Calculated properties

Ac1 H7 Mg2 in P4_12_12, No. 92 by r²SCAN -> formation energy per atom -0.42 eV/atom
C8H28AgBiBr8N4 in P-1, No. 2 by r2SCAN+rVV10 -> formation energy per atom -0.41 eV/atom
TlCeBr6 in R-3 by r2SCAN+rVV10 -> formation energy per atom -1.29 eV/atom
As1 Au1 Mn1 O1 in P4/nmm, No. 129 by r²SCAN -> formation energy per atom -0.70 eV/atom
La2 Mn2 Se5 in Ima2, No. 46 by r2SCAN+rVV10 -> formation energy per atom -1.62 eV/atom
CrMn2InN in P4/mmm by r²SCAN -> formation energy per atom -0.32 eV/atom
Ga1 Mn4 Se8 in F-43m, No. 216 by r²SCAN -> formation energy per atom -0.72 eV/atom
Ac1 O6 Pu1 Zn1 in P312, No. 149 by r²SCAN -> formation energy per atom -2.60 eV/atom
Ba2Sr3Pd2 in C2/m by r²SCAN -> formation energy per atom -0.38 eV/atom
Cs3 Pm1 S6 U2 in C2/m, No. 12 by r2SCAN+rVV10 -> formation energy per atom -1.89 eV/atom
As1 Si3 Te3 Y8 in R-3m, No. 166 by r2SCAN+rVV10 -> formation energy per atom -1.25 eV/atom
Au1 Co3 Sc4 in P4/mmm, No. 123 by r²SCAN -> formation energy per atom -0.45 eV/atom
Li2CaSn in Fm-3m by r²SCAN -> formation energy per atom -0.58 eV/atom
K2HoBiS4 in P2/m by r2SCAN+rVV10 -> formation energy per atom -1.58 eV/atom
As1 Cl6 Tl3 in P2_1/c, No. 14 by r2SCAN+rVV10 -> formation energy per atom -1.06 eV/atom
Sr3Ti2RuO9 in P-3m1 by r²SCAN -> formation energy per atom -3.00 eV/atom
Cr1 Ga3 Ge2 Y3 in P-62m, No. 189 by r²SCAN -> formation energy per atom -0.68 eV/atom
ordered Zr0.5Ti0.5Nb7 in Cmmm, No. 65 by r²SCAN -> formation energy per atom 0.03 eV/atom
Sc2AgC in R-3m by r²SCAN -> formation energy per atom -0.44 eV/atom
Au1 Ba2 Cu3 in Fmmm, No. 69 by r²SCAN -> formation energy per atom -0.23 eV/atom
Cu2 Ga5 Sc5 in C2/m, No. 12 by r²SCAN -> formation energy per atom -0.59 eV/atom
Ni2 Sr1 Zn1 in R-3m, No. 166 by r²SCAN -> formation energy per atom -0.17 eV/atom
Co2 Y1 in P6/mmm, No. 191 by r²SCAN -> formation energy per atom -0.11 eV/atom
CuTcI6 in C2/m by r2SCAN+rVV10 -> formation energy per atom -0.15 eV/atom
Al1 Co1 Cu1 O4 in P4_122, No. 91 by r2SCAN+U -> formation energy per atom -1.84 eV/atom
Au1 Ca6 N3 in P2_1/m, No. 11 by r²SCAN -> formation energy per atom -0.82 eV/atom
Fe1 K1 Lu1 O3 in Cmcm, No. 63 by r2SCAN+U -> formation energy per atom -2.42 eV/atom
Pt5Au3 in Cmmm by r²SCAN -> formation energy per atom 0.07 eV/atom
C5 Sc7 in C2/m, No. 12 by r²SCAN -> formation energy per atom -0.55 eV/atom
Au1 Cu4 Pt1 in Immm, No. 71 by r²SCAN -> formation energy per atom -0.05 eV/atom
Co2 Fe3 Rh2 in R-3m, No. 166 by r²SCAN -> formation energy per atom -0.16 eV/atom
Au1 Cl8 H2 Tl1 in P-1, No. 2 by r2SCAN+rVV10 -> formation energy per atom -0.67 eV/atom